isolated nickel adatom on an unsupported 2H-MoTe$_2$ monolayer | HSE06 (remark: the same atoms are lower as another defect; such sites, shapes and spins missed their lab check) | total spin magnetization for charge state +1 1 μ_B | nearest-neighbour Ni–Te distance in charge state +1 2.48 angstrom | height of the Ni atom above the outermost atomic plane (q = +1) 1.24 angstrom | net atomic charge of Ni from Bader analysis, charge state +1 0.31 e | total spin magnetization for charge state 0 0.0 μ_B | nearest-neighbour Ni–Te distance in charge state 0 2.36 angstrom